Calculations on N on Si's site near the interface of SiO2 on Si0.75Ge0.25(001) strained to Si (2.4 Å into the Si0.75Ge0.25 from interface 1) with HSE06 hybrid DFT (remark: one site in one model; includes a wider rearrangement of the stack; this method missed its lab check) yield an energy of the 0/-1 transition level relative to the valence-band edge of Si<sub>0.75</sub>Ge<sub>0.25</sub> of 0.62 eV.